DFT results

Within r²SCAN, Co2Ta4C (space group No. 227) is found to have a net spin moment of 0.47 μ_B/atom.
SnGa2Au4 (space group No. 166) was studied in r²SCAN, where its free-carrier plasma frequency equals 7.29 eV, its √⟨v_F²⟩ equals 10.8 ×10⁵ m/s, its product of resistivity and mean free path equals 10.3 ×10⁻¹⁶ Ω m², its smallest intraband plasma frequency equals 7.03 eV, its ωp,max equals 7.41 eV and its ρ × λ (best axis) equals 10.0 ×10⁻¹⁶ Ω m².
Fe2SnP3O12 (space group No. 167) was studied in r2SCAN+U, where its abs(m_spin) on Fe (SOC) equals 3.99 μB and its abs(m_spin) on Sn (SOC) equals 0.21 μB.
Within r2SCAN+U, CrCoMg14O16 (space group No. 123) is found to have a formation energy of -2.84 eV atom⁻¹.
Zn3Ir (space group No. 194) was studied in r²SCAN, where its mean Bader basin volume V_Bader of Ir equals 19.7 Å3 and its mean Bader basin volume V_Bader of Zn equals 11.6 Å3.
Ga2CuHf (space group No. 63) was studied in r²SCAN, where its bulk resistivity times mean free path along the axis where the product is largest equals 17.0 ×10⁻¹⁶ Ω m².
Within r²SCAN, RhPt (space group P4/mmm) is found to have a formation energy of -0.02 eV atom⁻¹.
Ag2Se (space group No. 225) was studied in r²SCAN, where its opaque-surface solar absorptance α_sol equals 68 %, its daylight transmission at 10 nm thickness equals 55 % and its ⟨ε2^inter⟩ (800–2500 nm) equals 8.6.